DFT results

According to PBE, orthorhombic HfTiSi4 in F222 has a length of lattice vector a of 4.935 Å, a unit cell dimension b of 8.460 Å and a c-axis length of 8.766 Å.

At the r2SCAN level, Mn substituting for Pb (6-fold site) in Rh3Pb2Se2 in R-3m (1 in 8) shows a length of lattice vector a of 5.741 Å, a c-axis length of 14.57 Å, an average of the 6 shortest interatomic distances from the doping site of 2.929 Å and a relative change in mean atomic volume of -1.508 %.

According to PBE, orthorhombic PbSnSSe in Pmm2 has a length of lattice vector a of 4.238 Å, a unit cell dimension b of 6.033 Å and a c-axis length of 4.421 Å.

According to PBE, sodium on the zirconium site in rhombohedral ZrTiC2 in R-3m (1 in 7) has a length of lattice vector a of 3.207 Å, a c-axis length of 15.74 Å, an average of the 6 shortest interatomic distances from the doping site of 2.421 Å and a relative change in mean atomic volume of 0.359 %.

At the PBEsol level, orthorhombic Ni2GeSi in Pmn2_1 shows a length of lattice vector a of 3.357 Å, a unit cell dimension b of 5.259 Å, a c-axis length of 5.650 Å, a ρ of 7.263 g/cm3, a ⟨dNN⟩ of 2.296 Å and a shortest interatomic distance of 2.256 Å.

At the r2SCAN level, monoclinic SrSnS2 in P2_1/c shows a length of lattice vector a of 5.977 Å, a unit cell dimension b of 11.89 Å, a c-axis length of 6.026 Å, a ρ of 4.209 g/cm3, a ⟨dNN⟩ of 2.700 Å and an angle between the a and c axes of the conventional cell of 94.86 degrees.

At the PBE level, a free-standing 2D crystal of InI shows a length of lattice vector a of 4.941 Å, a ⟨dNN⟩ of 3.240 Å, a thickness d from the bottommost to the topmost atom of 3.444 Å and a mean separation ⟨d⟩ between iodine and its 5 closest neighbors of 3.448 Å.

According to PBEsol, tetragonal CoAgAl2 in P4mm has a length of lattice vector a of 3.199 Å, a c-axis length of 5.518 Å, a ρ of 6.493 g/cm3, a ⟨dNN⟩ of 2.500 Å and a shortest interatomic distance of 2.443 Å.

At the r2SCAN level, AgPt3Au2 in C2 shows a length of lattice vector a of 4.922 Å, a unit cell dimension b of 8.566 Å, a c-axis length of 4.858 Å, a ρ of 18.49 g/cm3, a ⟨dNN⟩ of 2.790 Å and an angle between the a and c axes of the conventional cell of 107.6 degrees.

According to PBE, P substituting for C (site 4 of 6) in TiSiC2 in P3m1 (1 in 18) has a length of lattice vector a of 3.213 Å, a c-axis length of 16.28 Å, an average of the 4 shortest interatomic distances from the doping site of 2.339 Å and a relative change in mean atomic volume of 2.665 %.

According to PBEsol, cubic ScAgCdAl in F-43m has a length of lattice vector a of 6.643 Å, a ρ of 6.621 g/cm3, a ⟨dNN⟩ of 2.877 Å and a shortest interatomic distance of 2.877 Å.

According to PBEsol, Mo substituting for Re in W6Re in P-1 (1 in 4) has a length of lattice vector a of 2.730 Å, a unit cell dimension b of 4.446 Å, a c-axis length of 9.293 Å, an average of the 8 shortest interatomic distances from the doping site of 2.718 Å and a relative change in mean atomic volume of 0.193 %.

According to r2SCAN, tetragonal Ba2ZrSnO6 in P4/mmm has a length of lattice vector a of 4.182 Å, a c-axis length of 8.302 Å, a ρ of 6.639 g/cm3, a ⟨dNN⟩ of 2.246 Å and a mean separation ⟨d⟩ between zirconium and its 6 closest neighbors of 2.094 Å.

According to PBEsol, CoTa2O6 in C2/m has a length of lattice vector a of 9.783 Å, a unit cell dimension b of 3.751 Å, a c-axis length of 6.495 Å, a ρ of 7.965 g/cm3, a ⟨dNN⟩ of 1.880 Å and an angle between the a and c axes of the conventional cell of 115.3 degrees.

At the PBEsol level, a free-standing 2D crystal of Bi2Sb2S3Te3 shows a length of lattice vector a of 4.101 Å, a unit cell dimension b of 7.121 Å and a thickness d from the bottommost to the topmost atom of 7.268 Å.

According to PBEsol, monoclinic Bi2Sb4Se2Te7 in Cm has a length of lattice vector a of 22.10 Å, a unit cell dimension b of 4.249 Å, a c-axis length of 10.22 Å and an angle between the a and c axes of the conventional cell of 103.8 degrees.